First-principles data

r2SCAN+U gives AlTi2O4 [Fd-3m] a largest atom-resolved magnetic moment of 0.94 Bohr magnetons, a magnetization of 0.00 T and a lowest energy among non-FM spin configurations, referenced to FM of -30 meV per magnetic atom.